r2SCAN gives Ca6SbP5 (P31m) a harmonic average of the effective mass of holes over crystal directions of 0.496 m_0. AM05 predicts that tetragonal TiCaO3 ([110] axis strained uniaxially by -0.75%) (remark: doubtful) has a harmonic average of the effective mass of holes over crystal directions of 1.849 m_0. LAK predicts that indium gallium oxide (InGaO3) (Cmc21) (-1% isotropic strain within the (010) plane) has a harmonic average of the effective mass of holes over crystal directions of 1.656 m_0. r2SCAN gives Al2SSe2 (Cc) ([001] axis strained uniaxially by -0.5%) a harmonic average of the effective mass of holes over crystal directions of 1.529 m_0, a strain energy of 0.153 meV/atom and a σ_uniaxial (tensile > 0) of -0.375 GPa.